We ran PBEsol on rescaled r2SCAN geometries on the C_i-O_i defect pair in cubic metallic rhodium [Fm-3m, #225] (108 atoms in the defect-free supercell) (remark: not checked against measurements; may not be converged with the cell's size; only an order of magnitude, with no vibrational entropy) and found that its equilibrium log₁₀[c_pair/(c1 c2)] in dilute solution at 100 °C (c1 and c2 for unpaired atoms, all concentrations per host atom) is 1.4 and its equilibrium log₁₀[c_pair/(c1 c2)] in dilute solution at 400 °C (c1 and c2 for unpaired atoms, all concentrations per host atom) is 1.3.
When the reaction Al(CH3CH(CH2)CH3)(dmap)* → Al(dmap)* + CH3CH(CH2)CH3* on Al-terminated Ni2Al3(10-11) (dmap: 1-dimethylamino-2-propoxide) is calculated with RPBE//rev-vdW-DF2 (remark: this method puts whole depositions too far uphill), the reaction energy with each species adsorbed separately is -0.13 eV.
When Ge incorporated on the La sublattice complexed with N incorporated on the O sublattice in hexagonal lanthanum(III) oxide (charge 0, at a 4-fold site of O, C1 but nearly Cs symmetry, local vibrational mode: the 2nd highest of 2 found about its light atoms, mostly of atoms other than the defect's N) is calculated with r²SCAN (remark: may lie within the host's longitudinal optical band), the fraction of the mode's kinetic energy on one O atom 2.82 Å from the defect N atom is 0.45 and the squared amplitude of the normalized mass-weighted eigenvector on a Ge atom 1.79 Å from the defect N is 0.08.
We ran PW6B95-D3(BJ)//ωB97X-D3(BJ) on the gas-phase ligand-exchange reaction Ta(CH3)3Cl2 + SiH3N(CH3)2 → Ta(N(CH3)2)(CH3)2Cl2 + SiH3CH3 (remark: not checked against measurements) and found that its activation enthalpy ΔH‡ at 298 K for the singlet pathway from isolated reactants is 66.3 kJ mol⁻¹.
We ran harmonic transition-state theory on r2SCAN+rVV10//rev-vdW-DF2 on the reaction SiH3CH3* → CH3* + SiH3* on Ni/Si-terminated NiSi(111) precovered with 1.3 iPr-amd per nm² (1.54 nm² cell, iPr-amd: N,N'-diisopropylacetamidinate) (remark: the same calculation in rev-vdW-DF2 missed its lab check on clean surfaces' barriers; an adsorbed state may be short-lived; only an estimate, as no saddle converged) and found that its log10 of the rate constant of the forward reaction in s⁻¹ at 200 °C is -0.4, its log10 of the rate constant of the forward reaction in s⁻¹ at 300 °C is 1.5 and its log10 of the rate constant of the forward reaction in s⁻¹ at 400 °C is 2.8.
We ran DD-r2SCAN on an Al-on-N antisite defect in wurtzite aluminium nitride [P6_3mc, #186] (N↑ − N↓ equivalent to 1 μB at q = +3 and 0 μB at q = +2, higher-lying local minimum at q = +2) (remark: one charge is never the lowest (negative U); a lower electronic state was found; such values missed their lab check) and found that its energy released on relaxing charge state +3 from the equilibrium geometry of charge state +2 to its own is 0.87 eV, its Huang-Rhys parameter for charge state +3, from the relaxed geometry of charge state +2 is 18, its 1D effective phonon energy ħΩ, charge +3, +3/+2 CCD is 42 meV, its energy released on relaxing charge state +2 from the equilibrium geometry of charge state +3 to its own is 0.89 eV, its Huang-Rhys parameter for charge state +2, from the relaxed geometry of charge state +3 is 17 and its 1D effective phonon energy ħΩ, charge +2, +3/+2 CCD is 44 meV.
When Li on Ga's site next to a vacancy of O in β-Ga2O3 [C2/m] (charge +1, spin 1/2, on the Ga site with 4 O at a mean 1.84 Å and the O site with 3 Ga at a mean 1.91 Å, about C1 symmetry, nucleus: Ga with 4 O at 1.83 to 1.89 Å, 1.89 Å from the atom with the most spin) is calculated with HSE (remark: the sign means little, as η is near 1), the ⁶⁹Ga quadrupole coupling constant is -24.0 MHz and the EFG asymmetry parameter η is 0.98.
When a Ga atom (bonded to 4 O; 3.17 Å from the defect) at an O vacancy (charge 0; the missing O was bonded to 2 Ga and 1 Zn; nearest metals Zn at 1.3 Å, Ga at 1.6 Å, Ga at 2.8 Å, Ga at 3.2 Å and Ga at 3.5 Å) in Ga-Zn-O in the amorphous phase (Ga:Zn at. ratio 2:1) is calculated with LAK on r2SCAN geometries (remark: such values missed their lab check; a learned potential made the glass; includes a lasting rearrangement of the glass), the gallium-71 quadrupolar coupling C_Q is 19.9 MHz.
When the reaction Si2H6* → SiH3SiH2* + H* on Si-terminated PtSi(011) (axes b < a < c) precovered with 3.8 CH2CHCH2 per nm² (1.58 nm² cell) is calculated with rev-vdW-DF2 (remark: this method missed its lab check on clean surfaces' barriers; the saddle has no imaginary mode on a rigid slab; the barrier may be too low, as DFT didn't follow the whole path; it binds differently on the clean surface), the transition-state energy relative to that on the clean surface, both referenced to the gas phase is 0.29 eV.
We ran DD-r2SCAN on Sr incorporated on the Hf sublattice complexed with Ta incorporated on the Hf sublattice in ordered Hf0.5Zr0.5O2 [Pc, #7] (chemically ordered alloy, most stable configuration at every charge state) (remark: the spin is unsure; the pair may not be bound; its two charges lie on unlike sites or axes; not checked against measurements) and found that its transition level ε(3-/2-) measured from the VBM is 5.79 eV, its rate of change with pressure of ET − EV for the (-2/-3) level is 14 meV/GPa and its pressure coefficient of the energy separation from the (-2/-3) level up to the CBM is 0 meV/GPa.
When diffusion of the pair of substitutional C and a vacancy on Si sites along the (114)[1-10] symmetric tilt grain boundary in C11b WSi2 is calculated with GGA-PBEsol (remark: not checked against measurements), the energy barrier to migration along [1-10] is 1.55 eV, the energy barrier to migration along [22-1] is 3.04 eV, the minimum migration barrier over directions, relative to the bulk value is -0.38 eV and the migration barrier in the easiest direction minus the bulk's, plus the segregation energy is -3.56 eV.
We ran r²SCAN on Se-doped GaSb (F-43m, 5.5×10²⁰ cm⁻³, 3.12% of Sb sites substituted) (neutral dopant in a periodic supercell, lattice parameters fixed at undoped r2SCAN+rVV10 values, -43m site symmetry) (remark: not checked against measurements) and found that its average Se nearest-neighbor distance is 2.612 angstrom, its Se displacement from the substitutional site is 0.00 angstrom and its ⟨dNN⟩ of the replaced atom in the pure host is 2.643 angstrom.